Calculated properties

CsAg3TiS4 in #215 by r²SCAN+rVV10 → enthalpy of formation -0.8 eV atom⁻¹
Rb2Cr3S4 in Cm by DFT-r2SCAN → enthalpy of formation -1.1 eV atom⁻¹
YWN3 in Pna21 by DFT-r2SCAN → enthalpy of formation -1.2 eV atom⁻¹
Na2BaSiO4 in P-1 by DFT-r2SCAN → enthalpy of formation -2.6 eV atom⁻¹
Y2MgCo in #31 by DFT-PBE → enthalpy of formation -0.1 eV atom⁻¹
Y3Ni11B4 in #191 by DFT-r2SCAN → enthalpy of formation -0.5 eV atom⁻¹
ZrAuAl in #187 by DFT-r2SCAN → enthalpy of formation -0.7 eV atom⁻¹
Ba2HfMoO6 in #123 by DFT-r2SCAN → enthalpy of formation -3.1 eV atom⁻¹